DFT results

| crystal | space group | system | theory | remark | result |
|---|---|---|---|---|---|
| Ga2Te2BrI | Cm | neutral Te-on-I antisite, 36-atom cell | BLYP+D3(BJ) | - | total spin moment per cell 1 μ_B; maximum spin magnetic moment on a single atom 0.684 μ_B |
| rhombohedral SrLaTeSe | #160 | (11-20) surface plane, slab thickness = 8.8 Å | r2SCAN+rVV10 | - | E_surf 0.9 J m⁻² |
| tetragonal MgZrRh | #129 | Pb_Mg defect, on 1 of 18 sublattice sites | DFT-r2SCAN | - | substitution energy E_sub 0.4 eV |
| Fe4CoAl | P4/mmm | (101) surface, 10.7 Å film | BEEF-vdW | - | N(E) within ~0.2 eV of EF 0.770 states/eV per atom; near-EF spin polarization -52.17 %; maximum spin magnetic moment on a single atom 2.907 μ_B |
| monoclinic PdTaF6 | #12 | - | HSE06+D3(BJ) | - | N(E) within ~0.2 eV of EF 0.551 states/eV per atom |
| orthorhombic AlSiP3 | #62 | (100) surface plane, slab thickness = 5.9 Å | DFT-PBEsol | doubtful: the cells may differ in a second way, such as a distortion that only some of them made, so their differences needn't come from the stated change | computed minimum vertical band gap 1.289 eV |
| ZrTiPt2Si2 | R3m | - | DFT-r2SCAN | - | length of lattice vector a 4.228 Å; c-axis lattice parameter 20.84 Å; D_calc 9.038 g/cm3; nearest-neighbor distance averaged over all atoms 2.540 Å; minimum interatomic distance 2.499 Å |
| tetragonal TiVMo2O10 | #75 | Nb_Mo defect, on 1 of 4 sublattice sites | DFT-HSE06 | doubtful | computed widest band gap in the vicinity of the Fermi level 1.341 eV; computed HOMO-LUMO gap 1.341 eV |
| monoclinic Tl2Te3 | #15 | (010) surface plane, slab thickness = 6.5 Å | MACE-MPA-0 (machine-learned potential) | - | E_surf 0.1 J m⁻² |
| orthorhombic Hf4Ti2Si3Ge | #38 | - | DFT-r2SCAN | - | N(E) within ~0.4 eV of EF 0.716 states/eV per atom; arithmetic mean of the Voigt and Reuss shear moduli 107.0 GPa; polycrystalline Young's modulus (Hill) 260.0 GPa; mixing energy relative to Hf2TiSi2 and Hf2TiGe2 in the P4/mbm structure 0.773 meV/atom; isotropic Poisson ratio (VRH) 0.215; polycrystalline longitudinal sound velocity 5.637 km s⁻¹ |
| tetragonal NbWMo3 | #107 | - | r2SCAN+SOC | - | N(E) within ~0.2 eV of EF 0.419 states/eV per atom |
| tetragonal AgSbF4 | #123 | - | PET-MAD-S 1.6 (machine-learned potential) | - | c44 19.42 GPa; isotropic Poisson ratio (VRH) 0.336; polycrystalline longitudinal sound velocity 4.693 km s⁻¹; polycrystalline transverse sound velocity 2.333 km s⁻¹; Debye temperature derived from elastic moduli 319.0 K |